First-principles data

Within DFT (PBE), Ir2Co3 (Immm) (under biaxial strain of -2.25% in the (001) plane) is found to have an atomic volume of 12 A^3/atom.